Simulation summary

| Crystal | Theory | Activation barrier from the adsorbed reactant [eV] |
|---|---|---|
| the reaction PH* → H* + P* on Ru(0001) | RPBE//rev-vdW-DF2 | 0.14 |